Crystal & Case & Theory & Remark & Result \\
\hline
the reaction SiCl2* → SiCl* + Cl* on Si-terminated Mo3Si(110) precovered with 11.8 O per nm² & 1.35 nm² cell & RPBE//rev-vdW-DF2 & the surface itself rearranges; the layer rearranges into a higher form than its reference, and a lower one may exist; the layer has a lower arrangement that the search missed; the saddle has no imaginary mode on a rigid slab & activation energy (Ea) relative to the adsorbed reactant state 0.62 eV \\
elementary step CH3OH* → CH3* + OH* over Ru(0001) in the presence of 5.9 preadsorbed CO species per nm² & 1.02 nm² surface supercell & RPBE//rev-vdW-DF2 & - & activation energy (Ea) relative to the adsorbed reactant state 1.96 eV; reverse activation barrier from the separately adsorbed products 2.34 eV; apparent activation energy relative to the gas-phase reactant 1.90 eV; ΔΔE_TS (covered − clean, each vs. gas phase) 0.20 eV \\
Hf(CH2)(CH3)(ads) → Hf(CH3)(ads) + CH2(ads) on HfSi(210) (Si termination, cell axes b < c < a) & - & RPBE//rev-vdW-DF2 & - & activation energy (Ea) relative to the adsorbed reactant state 1.03 eV \\
dissociation of adsorbed N2H4 into 2 NH2* on Rh(211) precovered with 1.7 EtCp nm⁻² & 1.78 nm² surface supercell & rev-vdW-DF2 & this method missed its lab check on clean surfaces' barriers & activation energy (Ea) relative to the adsorbed reactant state 0.29 eV; reverse activation barrier from the separately adsorbed products 2.53 eV \\
NH3(ads) → NH2(ads) + H(ads) on acetylacetonate-covered Mo(321) (1.8 ligands/nm²) & 1.67 nm² cell, acac: acetylacetonate & RPBE//rev-vdW-DF2 & the layer has a lower arrangement that the search missed & activation energy (Ea) relative to the adsorbed reactant state 0.88 eV; reverse activation barrier from the separately adsorbed products 1.62 eV \\
reaction Al(CH3)3* → Al(CH3)2* + CH3* on the Al/Rh termination of RhAl(110) precovered by PF3 at 3.0 per nm² & 1.01 nm² surface supercell & optB88-vdW//rev-vdW-DF2 & the same calculation in rev-vdW-DF2 missed its lab check on clean surfaces' barriers; a bond is so stretched that an adsorbate may be little more than its pieces; an adsorbed state may be short-lived & activation energy (Ea) relative to the adsorbed reactant state 0.07 eV \\
reaction Ru(acac)3* → Ru(acac)2* + acac* on Al-terminated RuAl(100) precovered with 14.9 Al per nm² & 1.61 nm² cell, acac: acetylacetonate & rev-vdW-DF2 & this method missed its lab check on clean surfaces' barriers; the layer is metastable & activation energy (Ea) relative to the adsorbed reactant state 0.36 eV; apparent activation energy relative to the gas-phase reactant -3.54 eV \\
scission of surface-bound CH3N(CH3)CH2CHN(CH3)CH3 into surface-bound CH3N(CH3)CH2CH and N(CH3)2 on the Co/Si termination of CoSi2(110) & - & RPBE//rev-vdW-DF2 & - & activation energy (Ea) relative to the adsorbed reactant state 0.88 eV \\
the reaction Hf(CH3O)(MeCp)2(NH3)* → Hf(CH3O)(MeCp)2(NH2)* + H* on Hf/N-terminated HfN(100) & - & RPBE//rev-vdW-DF2 & - & activation energy (Ea) relative to the adsorbed reactant state 0.50 eV \\
reaction SiH3N(CH3)2* → N(CH3)2* + SiH3* on Ni-terminated δ-Ni2Si(100) (axes b < a < c) precovered with 5.7 CO per nm² & 1.05 nm² surface supercell & r²SCAN+rVV10//rev-vdW-DF2 & the same calculation in rev-vdW-DF2 missed its lab check on clean surfaces' barriers; the layer rearranges into a higher form than its reference, and a lower one may exist; an adsorbed state may be short-lived; it may split as it lands; only an estimate, as no saddle converged & activation energy (Ea) relative to the adsorbed reactant state 0.81 eV \\
SiH2I2* → SiHI2* + H* on Si-terminated PtSi(011) (b < a < c) with 15.8 Si nm⁻² preadsorbed & 1.58 nm² surface supercell & RPBE//rev-vdW-DF2 & the search may have missed a lower arrangement of the layer; the reactant is unbound in this method, so this means little & activation energy (Ea) relative to the adsorbed reactant state 0.56 eV \\
reaction AlH2(iPr-amd)* → AlH(iPr-amd)* + H* on Al-terminated NiAl(100) & iPr-amd: N,N'-diisopropylacetamidinate & rev-vdW-DF2 & this method missed its lab check; the barrier may be far too high, as the path may not begin at the reactant's lowest pose & activation energy (Ea) relative to the adsorbed reactant state 0.57 eV; apparent activation energy relative to the gas-phase reactant -2.48 eV \\
reaction Al(C2H5)3* → Al(C2H5)2* + C2H5* on Al/Sc-terminated Al3Sc(111) precovered with 2.5 Me-amd per nm² & 2.03 nm² cell, Me-amd: N,N'-dimethylacetamidinate & r²SCAN+rVV10//rev-vdW-DF2 & the same calculation in rev-vdW-DF2 missed its lab check on clean surfaces' barriers; the layer rearranges into a higher form than its reference, and a lower one may exist & activation energy (Ea) relative to the adsorbed reactant state 0.80 eV; apparent activation energy relative to the gas-phase reactant 0.00 eV \\
the reaction Mo(NH3)P(PF3)2* → Mo(NH3)P(PF3)* + PF3* on Mo/N-terminated β-Mo2N(001) & - & optB88-vdW//rev-vdW-DF2 & the same calculation in rev-vdW-DF2 missed its lab check; only an estimate, as no saddle converged & activation energy (Ea) relative to the adsorbed reactant state 1.11 eV \\
CH3C(CH2)NC(CH2)NC(CH2)CH3(ads) → CH3C(CH)NC(CH2)NC(CH2)CH3(ads) + H(ads) on Al/Cu-terminated η2-CuAl(001) in the b < c < a axis setting & - & RPBE//rev-vdW-DF2 & - & activation energy (Ea) relative to the adsorbed reactant state 1.15 eV \\
surface reaction Si3H8* → SiH3SiHSiH3* + H* on silicon-terminated NiSi2(111) precovered with 1.7 PF3/nm² & 1.15 nm² surface supercell & RPBE//rev-vdW-DF2 & the reactant is unbound in this method, so this means little & activation energy (Ea) relative to the adsorbed reactant state 0.72 eV \\